CaCu2GaF8 (C2/m) | r²SCAN+U | site moments (Cu) 0.43 μB
Cs2CrVS4 (No. 70) | r²SCAN+rVV10 | site moments (Cr) 3.14 μB | site moments (V) 1.00 μB | site moments (S) -0.04 μB
K3La2CeSe6 (No. 12) | r²SCAN+rVV10 | site moments (Ce) 1.01 μB
CsCr(PO4)2 (C2/m) | r²SCAN+U | site moments (Cr) 1.54 μB
Cu2InRuO6 (No. 2) | r2SCAN | site moments (Ru) 1.27 μB
Sc3CoSi2 (No. 62) | r2SCAN | site moments (Co) 0.81 μB
ScHf4Co5 (No. 123) | r2SCAN | site moments (Sc) -0.27 μB
Sc12Co6Cu (No. 204) | r2SCAN | site moments (Sc) 0.17 μB | site moments (Co) -0.74 μB | site moments (Cu) 0.15 μB
Sc2HfGa2 (No. 127) | r2SCAN | site moments (Sc) 0.18 μB | site moments (Hf) 0.40 μB
Ta2NbFe8Ga (No. 156) | r2SCAN | site moments (Nb) -0.39 μB | site moments (Ga) -0.07 μB
Rh2FeIn (No. 225) | r2SCAN | site moments (Rh) 0.58 μB | site moments (Fe) 3.49 μB
NaCuZr2F11 (No. 2) | r²SCAN+U | site moments (Cu) 0.83 μB
Cs2CoI5 (No. 107) | r²SCAN+U+rVV10 | site moments (Co) 2.40 μB
K3UPu2S6 (No. 12) | r²SCAN+rVV10 | site moments (U) 2.41 μB | site moments (Pu) 4.83 μB
barium hexafluororhodate(IV) (No. 166) | r2SCAN | site moments (Rh) 0.58 μB
Rb3GdSb2O6 (P-3m1) | r2SCAN | site moments (Gd) 6.86 μB